Crystal; Symmetry; System; Theory; WF [eV]
La2ScSi2; P4/mbm; (100) surface; r2SCAN+rVV10; 3.29
La₃Ru₈B₆; Fmmm; (113) slab; r2SCAN; 3.24
ScPtCu₂; I4/mmm; (112) slab; r2SCAN; 4.20
ScZr₂Si₂; P4/mbm; (100) slab; r2SCAN; 3.55
Sc3Bi2Se; Fddd; (102) surface; r2SCAN+rVV10; 3.69
hexagonal Sc3In; P63/mmc; (20-21) surface; r2SCAN; 3.60
Ta₃Al; Cmcm; (001) slab; LDA; 5.07
Chevrel phase ErMo₆S₈; -; (101̄1) slab; r2SCAN; 4.84
Y₂N; R3̄m; (101̄7) slab; r2SCAN; 3.00
Sc₄Ir₃Zn; I4/mmm; (116) slab; r2SCAN; 3.68
BaPd₃Au₂; P6/mmm; (213̄2) slab; r2SCAN; 4.11
LaCuSbO; P4/nmm; (101) slab; r2SCAN; 3.49
Mo₂NiP; C2/m; (110) slab, nonmagnetic calculation; r2SCAN; 4.01
La2WN3; Immm; (101) surface; r2SCAN; 2.21
TiMn₂Al₅; I4/mmm; (114) slab; r2SCAN; 4.48
Mo2Ni3Si; P63/mmc; (21-30) surface; r2SCAN; 4.49